r2SCAN predicts that Ni on Ge's site in GeSi3 (space group P-4m2) (an ordered alloy) (remark: may be far off, from a poor partition) has a Bader charge of the Ni atom in charge state +1 of -0.60 e.

r2SCAN+rVV10 gives Ni on Al's site in Al2SbAs (space group P-4m2) (an ordered alloy) a Bader charge of the Ni atom in charge state 0 of 0.19 e and a Bader charge of the Ni atom in charge state -1 of 0.25 e.